Compound & Space group & Case & Theory & Remark & Result \\
\hline
MnFe2 & Cmcm & +2.4% biaxial strain in the (100) plane & r²SCAN & - & first-shell Mn bond distance (max.) 2.496 angstrom; εzz (z normal to the (100) plane) -1.535 % \\
NbBiSr2O6 & C2/m, #12 & - & HSE & - & calculated band gap 2.98 eV \\
Zr2Ta2SiGe & Imma & +2% biaxial strain in the (001) plane & r²SCAN+SOC & - & average volume per atom 18.9 Å^3/atom \\
NiZnSrSi2N & F222, #22 & - & LDA & - & electronic DOS in a window of about ±0.4 eV centered on the Fermi energy 0.333 states/eV per atom \\
Pb3S2Te & P-3m1 & - & GGA-PBEsol & - & wavenumber of the lowest-lying optical phonon at the Brillouin zone centre (negative if imaginary) 41.60 cm^-1; κl,avg (300 K) 1.017 W/(m K); κL perpendicular to c at 300 K 1.025 W/(m K); isotopically pure lattice thermal conductivity κ_pure at 300 K, averaged over x, y and z 1.018 W/(m K) \\
zinc zirconate & Pnma, #62 & - & HSE & - & calculated band gap 4.85 eV \\
ZrHfCa2Sb4 & P2/m, #10 & - & PET-MAD-S 1.6 (machine-learned potential) & - & enthalpy of formation -0.95 eV per atom \\
In3N2P & P3m1, #156 & +1% strain applied along the [11-20] axis & HISS & - & average volume per atom 18.1 Å^3/atom \\
ZnCdMgO3 & P3m1, #156 & (0001) plane strained biaxially by -1% & GGA-PBEsol & without LO-TO splitting & highest phonon wavenumber at q = 0 (without LO–TO splitting) 600 cm^-1 \\
FeInB2O6 & R-3, #148 & +1% strain applied along the [11-20] axis & MACE-MPA-0 (machine-learned potential) & not the ground state & wavenumber of the lowest-lying optical phonon at the Brillouin zone centre (negative if imaginary) 166.2 cm^-1 \\
AlSc2F9 & P-3m1, #164 & - & EV93 & doubtful & orientationally averaged effective hole mass (harmonic average) 3.343 m_e \\
CdMgGe2P4 & I-4, #82 & - & HISS & - & calculated band gap 2.43 eV \\
ordered Mg0.5Cd0.5S & I-42d, #122 & - & r²SCANh & - & average volume per atom 23.9 Å^3/atom \\
KScTe2 & P-3m1 & - & r²SCAN & - & average volume per atom 33.0 Å^3/atom \\
Co2MnMg & P4/mmm, #123 & - & r²SCAN+SOC & - & magnetic moment per atom 1.03 μB/atom \\
MoCu2Au2 & P-3m1 & - & EAM (force field) & - & bulk modulus B0 129 GPa \\